Simulation summary

TaVGe (Fmmm, no. 69), lattice parameters set to TaNbGe values / HSE06 / density of states within about 0.2 eV of the Fermi level 0.425 states/eV per atom